Calculated properties

Task: estimate the HSE06 result for vanadium (V, which isn't a vacancy) on Zr's site in monoclinic ZrO2 (P21/c) (charge -2, spin 3/2, about C1 symmetry).
Answer: summed spin population Σρ(O) 0.24 electrons, summed spin population Σρ(V) 2.69 electrons and summed spin population Σρ(Zr) 0.07 electrons